Calculated properties

Q: What does PET-OMat-S (machine-learned potential) give for a (101) slab of calcium cobalt germanide (CaCo$_{2}$Ge$_{2}$) [I4/mmm, No. 139] (3.7 Å thick film)?
A: The surface energy is 1.26 J/m².

Q: What does PBE give for a (110) slab of iron cobalt silicide (FeCo$_{2}$Si) [Fm$\bar{3}$m, No. 225] (3.9 Å thick film) (remark: doubtful: it includes the strain energy of another functional's geometry)?
A: The surface energy is 1.94 J/m².